Calculated properties

Within r2SCAN+SOC, a rhombohedral La2Pd6P(0001) slab (R-3m, no. 166) (film 22.6 angstroms in thickness) is found to have a D(E) averaged from about 0.2 eV below to about 0.2 eV above EF of 0.471 states/eV per atom.

a tetragonal SrCoSi(100) slab (P4/nmm, no. 129) (film 5.8 angstroms in thickness) was studied in hybrid DFT (HSE06), where its vacuum work function equals 2.57 eV.

A C-for-Se substitution (site 1 of 4) in 4Hc-tantalum(IV) selenide (1 out of 24) was studied in r2SCAN+D3(BJ), where its D(E) averaged from about 0.4 eV below to about 0.4 eV above EF equals 0.574 states/eV per atom.

cubic MgRuNiAl (F-43m, no. 216) was studied in DFT (r2SCAN), where its E_form equals -0.40 eV/atom.

Within HSEsol, a tetragonal LaPdSb2(100) slab (P4/nmm, no. 129) (film 8.9 angstroms in thickness) is found to have a D(E) averaged from about 0.2 eV below to about 0.2 eV above EF of 0.573 states/eV per atom.

The (010) surface of K2HgTe2 (C2/m) (3.5 Å film) was studied in SG4, where its calculated lowest direct bandgap equals 1.865 eV.

orthorhombic gallium orthovanadate (Pnc2, no. 30) was studied in DD-RSH-CAM, where its calculated largest Eg near the Fermi energy equals 4.276 eV and its calculated occupied-unoccupied gap equals 4.276 eV.

A nanosheet of monoclinic ZrSnS2Te2 (Pm, no. 6) (number of layers: 1) was studied in HSE06+D3(BJ) (remark: doubtful: it includes the strain energy of another functional's geometry), where its E_form equals -0.69 eV/atom.

Within optPBE-vdW, trigonal Ni9PbGe2 (P-3m1, no. 164) (remark: doubtful: the average over energy may be far from the value at the Fermi level itself, and can even change the other way) is found to have a D(E) averaged from about 0.4 eV below to about 0.4 eV above EF of 0.782 states/eV per atom.

a tetragonal MnFe7(100) slab (I4/mmm, no. 139) (film 3.9 angstroms in thickness) was studied in MACE-MPA-0 (machine-learned potential), where its surface formation energy equals 2.29 J m-2.

Within hybrid DFT (HSE06), a tetragonal CaMgGa2Al(100) slab (I-4m2, no. 119) (film 8.5 angstroms in thickness) is found to have a vacuum work function of 3.79 eV.

monoclinic In4Al2P2SbAs3 (Pm, no. 6) was studied in hybrid DFT (HSE06), where its strong optical absorption onset E_onset at 10 μm⁻¹ equals 2.317 eV, its optical reflectance for 589 nm light equals 33.03 %, its index of refraction n for 589 nm light equals 3.680, its 589 nm extinction coefficient equals 0.279, its index of refraction n for 193 nm light equals 1.374 and its 193 nm extinction coefficient equals 2.571.